Simulation summary

compound  space group  theory  result
NiMnO3  R3c  r2SCAN+U  MFP above which phonons contribute half of κ_L at room temperature from the Boltzmann transport equation with r²SCAN+U 86.8 nm; r2SCAN+U BTE 4ph share of heat-carrying phonon scattering at room temperature 2.0 %
Ca3Cu2O5  Immm  r2SCAN+U  MFP above which phonons contribute half of κ_L at room temperature from the Boltzmann transport equation with r²SCAN+U 10.5 nm; r2SCAN+U BTE 4ph share of heat-carrying phonon scattering at room temperature 11.4 %
Cu2O3  R-3c, #167  r2SCAN+U  MFP above which phonons contribute half of κ_L at room temperature from the Boltzmann transport equation with r²SCAN+U 95.6 nm; r2SCAN+U BTE 4ph share of heat-carrying phonon scattering at room temperature 2.6 %
Mg4VO5  P63/mmc, #194  r2SCAN+U  MFP above which phonons contribute half of κ_L at room temperature from the Boltzmann transport equation with r²SCAN+U 22.7 nm; r2SCAN+U BTE 4ph share of heat-carrying phonon scattering at room temperature 9.5 %; r2SCAN+U isotope effect P = κ_pure/κ_nat − 1 on the lattice thermal conductivity at room temperature 10.2 %
Mg30NiCrO32  P4/mmm  r2SCAN+U  MFP above which phonons contribute half of κ_L at room temperature from the Boltzmann transport equation with r²SCAN+U 436.4 nm; r2SCAN+U BTE 4ph share of heat-carrying phonon scattering at room temperature 3.2 %; r2SCAN+U isotope effect P = κ_pure/κ_nat − 1 on the lattice thermal conductivity at room temperature 3.1 %
WSi2O6  C2/c, #15  r2SCAN+U  MFP above which phonons contribute half of κ_L at room temperature from the Boltzmann transport equation with r²SCAN+U 17.0 nm; r2SCAN+U BTE 4ph share of heat-carrying phonon scattering at room temperature 14.0 %; κ_L/κ_L,bulk for 50 nm grains at room temperature (r2SCAN+U) 68 %
WBO3  P63/m, #176  r2SCAN+U  MFP above which phonons contribute half of κ_L at room temperature from the Boltzmann transport equation with r²SCAN+U 57.2 nm; r2SCAN+U BTE 4ph share of heat-carrying phonon scattering at room temperature 11.3 %
Zn2CrTa2O8  P-1  r2SCAN+U  MFP above which phonons contribute half of κ_L at room temperature from the Boltzmann transport equation with r²SCAN+U 37.0 nm; r2SCAN+U BTE 4ph share of heat-carrying phonon scattering at room temperature 8.0 %